Calculated properties

Task: estimate the result of a collision-limit estimate on ωB97M(2)//PBE0-D3(BJ) for the gas-phase reaction Mn(SiH3)(CO)5 → Mn(SiH3)(CO)4 + CO (remark: not checked against measurements).
Answer: log10 of an upper bound on the high-pressure rate constant in s⁻¹ at 200 °C -5.8, log10 of an upper bound on the high-pressure rate constant in s⁻¹ at 300 °C -1.6 and log10 of an upper bound on the high-pressure rate constant in s⁻¹ at 400 °C 1.4